When Ba4AgGe in C2/c is calculated with r2SCAN, the current spin polarization is 9 %.